Calculated properties

B<sub>6</sub>P<sub>5</sub>Sb (Cm, monoclinic)
functional: GFN1-xTB (tight binding)
reciprocal of the direction-averaged inverse hole effective mass: 0.233 m_e

C26H34N4 (P-1)
functional: rVV10
reciprocal of the direction-averaged inverse hole effective mass: 1.787 m_e